First-principles data

orthorhombic CuNiMnO<sub>4</sub> in Imma, no. 74 by HSE => calculated minimum vertical gap between the valence and conduction bands 1.58 eV
monoclinic K<sub>2</sub>CuSi<sub>4</sub>O<sub>10</sub> in P2<sub>1</sub>/m, no. 11 by HSE => calculated minimum vertical gap between the valence and conduction bands 4.64 eV